Calculated properties

We ran rev-vdW-DF2 on a two-dimensional structure of trigonal ZrTi₂Te₆ (space group P3̄1m) (number of layers: 2) and found that its density of states within about 0.2 eV of the Fermi level is 0.453 states/eV per atom. When Fe substituting for Rh in Ca2RhNiGe2 (space group P-4m2) (1 in 4) is calculated with PBEsol, the density of states within about 0.4 eV of the Fermi level is 0.724 states/eV per atom, the spin polarisation near the Fermi level is 4.26 %, the net spin moment of the cell is 1.875 μB and the largest spin moment on one atom is 1.648 μB. We ran r2SCAN on tetragonal LiSr₄TaNb₂O₁₂ (space group I4/mmm) and found that its formation energy is -3.17 eV/atom. We ran r2SCAN on monoclinic scandium(III) telluride(010) (space group P2₁/m) (10.1 Å thick film) and found that its electron affinity is 4.47 eV. We ran PBEsol on a (110) film of Mg2ZrTi (about 8 Å thick, with Zn for the outermost Mg) and found that its mean distance to the nearest neighbour is 2.754 Å, its height between the outermost atoms is 6.189 Å and its distance from a replaced site to the nearest atom of the rest of the film is 2.703 Å. When a neutral O-site vacancy (3-fold site) in rhombohedral BiFeAl₂O₆ (space group R3) (vs. pure elements, 40 atoms/cell) is calculated with optB88-vdW (remark: not the ground state; doubtful: it includes the strain energy of another functional's geometry), the formation energy is 3.51 eV. When tetragonal WFe₂Al(110) (space group P4/mmm) (12.1 Å thick film) is calculated with BLYP, the density of states within about 0.2 eV of the Fermi level is 1.009 states/eV per atom. We ran r2SCAN on an Ag dopant on a Cu site in tetragonal Ti₃Cu₂Al (space group P4/mmm) (1 out of 8) and found that its substitution energy is 0.53 eV. When a P dopant on a S site (3-fold site) in monoclinic Sb₂S₂Se (space group C2/m) (1 out of 12) is calculated with r2SCAN+D3(BJ), the substitution energy is 1.57 eV. We ran PBEsol on a substitutional Ir atom in silicon (1 out of 54) (remark: doubtful: the moment doesn't fit the electron count, so bands are partly filled on this k-mesh) and found that its net spin moment of the cell is 0.750 μB and its largest spin moment on one atom is 0.112 μB. When a neutral P-on-Fe antisite in Ta4FeP (space group P4/mcc) (24-atom cell) is calculated with r2SCAN, the density of states within about 0.4 eV of the Fermi level is 0.667 states/eV per atom. When a (0001) film of Fe2Co3 (about 8 Å thick ({111} on the underlying cubic axes), with Pd for the outermost Co) is calculated with optB88-vdW, the work function is 4.36 eV. When tetragonal Fe₄CoPdNi₂(100) (space group I4mm) (3.6 Å thick film) is calculated with r2SCAN, the work function is 4.47 eV. We ran GAM on tetragonal Y₂Pd₆B (space group P4/mmm) and found that its density of states within about 0.4 eV of the Fermi level is 0.386 states/eV per atom. When the (11-20) surface of Mo3MnAl2C2 (space group P3m1) (4.4 Å film) is calculated with PBEsol, the work function is 4.15 eV. When trigonal Fe₂Co₂PtNi(112̄0) (space group P3̄m1) (8.1 Å thick film) is calculated with r2SCAN+rVV10, the calculated band gap is 0.00 eV. We ran PBEsol on monoclinic ordered Sc₀.₂In₀.₈N(010) (space group Cm) (3.5 Å thick film) and found that its surface energy is 1.28 J/m2. When rhombohedral ZnCr₂GeO₆ (space group R3) is calculated with r2SCAN, the lattice constant a is 5.002 Å and the lattice constant c is 13.54 Å. When monoclinic Lu₂TaNbO₈ (space group P2) is calculated with r2SCAN, the mean distance from Ta to its 6 nearest neighbours is 2.023 Å and the mean distance from Nb to its 6 nearest neighbours is 2.029 Å. We ran r2SCAN on tetragonal Pt₂NiZn(100) (space group I4/mmm) (7.8 Å thick film) and found that its surface energy is 2.00 J/m2. We ran HSE06 on monoclinic Pt₅Ni₃Si₈ (space group Pm) and found that its density of states within about 0.4 eV of the Fermi level is 0.197 states/eV per atom. We ran HSE06 on a neutral Ga-on-Sb antisite (site 3 of 5) in Ga5Al3Sb8 (space group Amm2) (32-atom cell) and found that its calculated widest gap near the Fermi level is 0.805 eV and its calculated gap between filled and empty levels is 0.000 eV. When a Zn dopant on a Pt site in trigonal Pt₂Al₃ (space group P3̄m1) (1 out of 18) is calculated with r2SCAN, the substitution energy is 2.54 eV. When a neutral Ta-on-Ti antisite defect in monoclinic TiAlTa₂C₄ (space group P2/m) (32-site supercell) is calculated with r2SCAN-L, the density of states within about 0.4 eV of the Fermi level is 0.246 states/eV per atom.